First-principles data

OH-terminated α-cristobalite SiO2(101) bearing 4.9 single Si–OH groups per square nanometer, Cl atom (in Cl2H2O2V; bonded to V; accepting an H bond from O) of the adsorbed product of the step O-VOCl2* + H2O → O-VCl2(OH)2* (earlier: VOCl3 binds at O-H and loses Cl as HCl), coverage 0.61 per nm² by PBEsol ΔSCF on r2SCAN+rVV10 geometries (remark: not checked against measurements; the product may have lower forms) → Cl 2p3/2 core-electron binding energy shift (ΔCEBE) relative to Cl bound to V in an isolated VOCl3 molecule -2.06 eV
bare Co(0001) slab, Cl atom (bonded to Ti, and to 2 Co of the surface; one of 2 alike) of intact adsorbed TiCl4, coverage 1.19 per nm² by PBEsol ΔSCF on r2SCAN+rVV10 geometries (remark: not checked against measurements) → Cl 2p3/2 BE shift (after adding the work function of the surface without adsorbates, reference: Cl attached to Ti in TiCl4 vapor) -1.97 eV